Computed values

[DFT (PBEsol)] WC-type TaC [P-6m2, no. 187], (11-20) surface plane, d_slab = 10.6 Å: γ_surf = 2.85 J m⁻²; vs observed: TaC (phase not stated): mean surface energy = 1.29 J/m² (1373 K)
[DFT-LDA] wurtzite AlN [P63mc, no. 186], (10-10) surface plane, d_slab = 10.7 Å: electron affinity χ = 3.20 eV; vs observed: AlN (wurtzite, P63mc): electron affinity = 1.9 eV (298 K)
[DFT (PBE)] tetragonal Fe [I4/mmm, no. 139]: mean density of states in a window of roughly ±0.4 eV centred on EF = 1.277 states/eV per atom, largest local magnetic moment (spin contribution) = 1.574 μ_B; vs observed: Fe (γ (fcc), Fm-3m): ordered moment = 0.7 μB (for Fe, approximate, metastable γ-Fe at low temperature)
[PBE0] InGaSSe [P3m1], neutral In vacancy (next to 1 Ga and 3 S), 32-atom cell: theoretical gap between the highest occupied and lowest unoccupied levels = 0.000 eV
[rev-vdW-DF2] hexagonal BN [P-6m2, no. 187], ultrathin sheet, 4 layers thick: energy of cleavage = 0.39 J m⁻²
[DFT (r2SCAN)] fcc Co, (001) surface plane, d_slab = 3.5 Å: net magnetization = 1.87 Bohr magnetons per atom
[DFT (PBEsol)] tetragonal CdTe [I-4m2, no. 119], with +0.75% equibiaxial strain applied parallel to (001): theoretical largest energy gap near the Fermi level = 0.590 eV, theoretical gap between the highest occupied and lowest unoccupied levels = 0.590 eV; vs observed: unstrained CdTe (F-43m): band gap = 1.45 eV (298 K)
[MACE-MPA-0 (machine-learned potential)] orthorhombic ZrTiSi2 [Pmn21, no. 31], (100) surface plane, d_slab = 5.5 Å: γ_surf = 1.88 J m⁻²
[hybrid DFT (HSE06)] orthorhombic TiGeO4 [Cmmm, no. 65], (010) surface plane, d_slab = 9.6 Å: theoretical band gap = 2.31 eV
[DFT (PBEsol)] Li3N [P6/mmm], (10-10) surface, 15.6 Å film: electron affinity χ = 1.87 eV
[DFT (PBEsol)] tetragonal InSi2TaO8 [I-4m2, no. 119], Ti replacing In (Ti_In), 1 out of 4: net spin magnetic moment per cell = 1 μ_B, largest local magnetic moment (spin contribution) = 0.928 μ_B
[DFT (PBE)] CsRbSe3 [Cmc21]: hole effective mass mh* harmonically averaged over directions = 2.062 mₑ, ΔE_mix vs. Cmc21 Rb2Se3 and Cmc21 Cs2Se3 = 10.35 meV atom⁻¹